Simulation summary

Within r²SCAN, orthorhombic intermetallic YMgGa4 (Immm, #71) is found to have a nearest-neighbour Ga–Ga distance of 2.61 angstrom, a Mg–Ga nearest-neighbor distance of 2.87 angstrom and an Y–Ga nearest-neighbor distance of 3.01 angstrom. Within r²SCAN+rVV10, trigonal CsCaPmBr6 (cesium calcium promethium bromide) (P-31c, #163) is found to have a Pm–Br nearest-neighbor distance of 2.87 angstrom, a Ca–Br nearest-neighbor distance of 2.89 angstrom and a Cs–Br nearest-neighbor distance of 3.56 angstrom. Within r²SCAN+U, triclinic CsPu3O9 (cesium plutonium oxide) (P-1, #2) is found to have a Pu–O nearest-neighbor distance of 1.86 angstrom and a Cs–O nearest-neighbor distance of 3.30 angstrom. Within r²SCAN, tetragonal Zr10CrSb4As (I422, #97) is found to have a Cr–As nearest-neighbor distance of 2.76 angstrom, a nearest-neighbour Zr–Zr distance of 2.76 angstrom, a Zr–Cr nearest-neighbor distance of 2.84 angstrom and a Zr–Sb nearest-neighbor distance of 2.92 angstrom. Sc6Zn5Ga (Cmmm) was studied in r²SCAN, where its Sc–Zn nearest-neighbor distance equals 2.85 angstrom and its Sc–Ga nearest-neighbor distance equals 2.89 angstrom. BiMgMnO6 (P-1) was studied in r²SCAN, where its Mn–O nearest-neighbor distance equals 1.85 angstrom, its Mg–O nearest-neighbor distance equals 2.06 angstrom and its Bi–O nearest-neighbor distance equals 2.08 angstrom. Within r²SCAN+rVV10, tetragonal SrHgBr4 (strontium mercury bromide) (I41/a, #88) is found to have a Hg–Br nearest-neighbor distance of 2.65 angstrom and a Sr–Br nearest-neighbor distance of 3.11 angstrom. Within r²SCAN+rVV10, triclinic C8H12Cl6CuN4S2 (P-1, #2) is found to have a H–Cl nearest-neighbor distance of 2.17 angstrom and a Cu–Cl nearest-neighbor distance of 2.24 angstrom. monoclinic La4OsBr4 (lanthanum osmium bromide) (C2/c, #15) was studied in r²SCAN+rVV10, where its La–Os nearest-neighbor distance equals 3.03 angstrom and its La–Br nearest-neighbor distance equals 3.05 angstrom. BaEuAg2Te2F2 (P4mm) was studied in r²SCAN, where its Eu–F nearest-neighbor distance equals 2.55 angstrom, its Ba–F nearest-neighbor distance equals 2.66 angstrom and its Ag–Te nearest-neighbor distance equals 2.89 angstrom. Within r²SCAN, Zr3Mn4Ge4 (Immm) is found to have a Mn–Ge nearest-neighbor distance of 2.46 angstrom and a Zr–Ge nearest-neighbor distance of 2.88 angstrom. Within r²SCAN+U, triclinic Li3MnV(PO4)3 (P-1, #2) is found to have a P–O nearest-neighbor distance of 1.51 angstrom, a V–O nearest-neighbor distance of 1.81 angstrom, a Li–O nearest-neighbor distance of 1.93 angstrom and a Mn–O nearest-neighbor distance of 2.14 angstrom. Within r²SCAN+rVV10, trigonal SbSe (P-3m1, #164) is found to have a Sb–Se nearest-neighbor distance of 2.80 angstrom and a nearest-neighbour Sb–Sb distance of 2.85 angstrom. Within r²SCAN, orthorhombic intermetallic RhIr5Al6 (Cmmm, #65) is found to have an Ir–Al nearest-neighbor distance of 2.58 angstrom and a Rh–Al nearest-neighbor distance of 2.58 angstrom. tetragonal CuMoF6 (copper molybdenum fluoride) (I4/mmm, #139) was studied in r²SCAN+U, where its Cu–F nearest-neighbor distance equals 1.86 angstrom and its Mo–F nearest-neighbor distance equals 1.93 angstrom. Within r²SCAN, monoclinic intermetallic Pd5Cu2 (C2/c, #15) is found to have a Pd–Cu nearest-neighbor distance of 2.62 angstrom and a nearest-neighbour Pd–Pd distance of 2.68 angstrom. tetragonal ordered Cs0.5Rb0.5N3 (I422, #97) was studied in r²SCAN, where its nearest-neighbour N–N distance equals 1.18 angstrom, its Cs–N nearest-neighbor distance equals 3.20 angstrom and its Rb–N nearest-neighbor distance equals 3.20 angstrom. monoclinic intermetallic Sc2CuGa2 (C2/m, #12) was studied in r²SCAN, where its Cu–Ga nearest-neighbor distance equals 2.39 angstrom and its Sc–Ga nearest-neighbor distance equals 2.84 angstrom. Within r²SCAN+rVV10, triclinic C14H16N8O4Pt (P-1, #2) is found to have a C–H nearest-neighbor distance of 1.08 angstrom, a nearest-neighbour N–N distance of 1.15 angstrom, a C–O nearest-neighbor distance of 1.22 angstrom, a C–N nearest-neighbor distance of 1.34 angstrom and a Pt–O nearest-neighbor distance of 2.02 angstrom. monoclinic CsHgAsS3 (P21/c, #14) was studied in r²SCAN+rVV10, where its As–S nearest-neighbor distance equals 2.22 angstrom, its Hg–S nearest-neighbor distance equals 2.49 angstrom and its Cs–S nearest-neighbor distance equals 3.51 angstrom. Within r²SCAN, rhombohedral intermetallic K2Pd3Ag (R-3m, #166) is found to have a nearest-neighbour Pd–Pd distance of 2.79 angstrom, a Pd–Ag nearest-neighbor distance of 2.82 angstrom and a K–Ag nearest-neighbor distance of 3.27 angstrom. tetragonal Y2Ni3AgSi4 (yttrium nickel silver silicide) (P-4m2, #115) was studied in r²SCAN, where its Ni–Si nearest-neighbor distance equals 2.27 angstrom, its Ag–Si nearest-neighbor distance equals 2.46 angstrom and its Y–Si nearest-neighbor distance equals 3.03 angstrom. Within r²SCAN, orthorhombic Y2NCl3 (Pbcn, #60) is found to have an Y–N nearest-neighbor distance of 2.23 angstrom and an Y–Cl nearest-neighbor distance of 2.76 angstrom. Within r²SCAN, tetragonal intermetallic Mg5RhAg4 (P4/mmm, #123) is found to have a Mg–Rh nearest-neighbor distance of 2.69 angstrom and a Mg–Ag nearest-neighbor distance of 2.85 angstrom.